First-principles data

Na3MgHP2O8 (P-1) was studied in r2SCAN, where its density-of-states mass of conduction electrons equals 0.49 m₀, its effective conduction band density of states (300 K) equals 8.6e+18 cm^-3, its energy distance from the lowest conduction band to the next equals 3.09 eV, its hole mass equals 3.1 m₀, its mh* (DOS) equals 5.2 m₀ and its effective density of states for holes at T = 300 K equals 3e+20 cm^-3. Within r2SCAN+U, Cu5Co19O32 (No. 8) is found to have a density-of-states mass of conduction electrons of 6.0 m₀, an effective conduction band density of states (300 K) of 3.7e+20 cm^-3, an energy difference from the first conduction band to the next with the same spin of 0.01 eV, a hole mass of 17 m₀, a mh* (DOS) of 6.3 m₀ and an effective density of states for holes at T = 300 K of 3.9e+20 cm^-3. LiAgHg2Br6 (No. 148) was studied in r2SCAN+rVV10, where its density-of-states mass of conduction electrons equals 0.35 m₀, its effective conduction band density of states (300 K) equals 5.1e+18 cm^-3, its energy distance from the lowest conduction band to the next equals 0.70 eV, its hole mass equals 2.3 m₀, its mh* (DOS) equals 4.9 m₀ and its effective density of states for holes at T = 300 K equals 2.7e+20 cm^-3. Tl3USn2S6 (C2/m) was studied in r2SCAN+rVV10, where its density-of-states mass of conduction electrons equals 6.4 m₀, its effective conduction band density of states (300 K) equals 4.1e+20 cm^-3, its energy difference from the first conduction band to the next with the same spin equals 0.01 eV, its hole mass equals 1.1 m₀, its mh* (DOS) equals 4.3 m₀ and its effective density of states for holes at T = 300 K equals 2.2e+20 cm^-3. Within r2SCAN+U, hexagonal LuFeO3 (No. 185) is found to have a density-of-states mass of conduction electrons of 17 m₀, an effective conduction band density of states (300 K) of 1.8e+21 cm^-3, an energy difference from the first conduction band to the next with the same spin of 0.00 eV, a hole mass of 3.4 m₀, a mh* (DOS) of 7.4 m₀ and an effective density of states for holes at T = 300 K of 5.1e+20 cm^-3. Within r2SCAN+rVV10, RbPbTmCl6 (No. 149) is found to have a density-of-states mass of conduction electrons of 2.3 m₀, an effective conduction band density of states (300 K) of 8.9e+19 cm^-3, an energy distance from the lowest conduction band to the next of 0.41 eV, a hole mass of 8.6 m₀, a mh* (DOS) of 8.2 m₀ and an effective density of states for holes at T = 300 K of 5.9e+20 cm^-3. BaLaCl5 (No. 15) was studied in r2SCAN+rVV10, where its density-of-states mass of conduction electrons equals 29 m₀, its effective conduction band density of states (300 K) equals 3.9e+21 cm^-3, its energy distance from the lowest conduction band to the next equals 0.00 eV, its hole mass equals 1.7 m₀, its mh* (DOS) equals 1.7 m₀ and its effective density of states for holes at T = 300 K equals 5.6e+19 cm^-3. AgRhF7 (No. 62) was studied in r2SCAN, where its density-of-states mass of conduction electrons equals 20 m₀, its effective conduction band density of states (300 K) equals 2.2e+21 cm^-3, its energy difference from the first conduction band to the next with the same spin equals 0.00 eV, its hole mass equals 3.9 m₀, its mh* (DOS) equals 3.3 m₀ and its effective density of states for holes at T = 300 K equals 1.5e+20 cm^-3.